Crystal, Symmetry, Case, Functional, Remark, Result
TiInBr6, R-3, -, r2SCAN, -, unit-cell edge length a 6.633 Å; unit-cell edge length c 18.05 Å; ρ 4.650 g/cm3; mean distance to the closest neighbouring atom 2.573 Å
Hf2NbB4, Immm, -, PBEsol, doubtful: two programs disagree under PBEsol, extinction coefficient k at 589 nm 3.080
trigonal TaMoSi2C4, P3m1, -, HSE06, -, calculated bandgap energy 0.00 eV
MoCoGe, Pnma, at 4 GPa, r2SCAN, -, unit-cell edge length a 6.077 Å; b lattice parameter 3.682 Å; unit-cell edge length c 6.962 Å; ρ 9.699 g/cm3; mean distance to the closest neighbouring atom 2.381 Å; distance from molybdenum to the closest atom in its first coordination shell 2.555 Å